Calculated properties

Q: What does r2SCAN+SOC give for V_As (q = 0) in LaCu4AsP2 [P4/nmm, no. 129] (32-atom supercell)?
A: The density of states within about 0.4 eV of the Fermi energy is 0.203 states/eV per atom.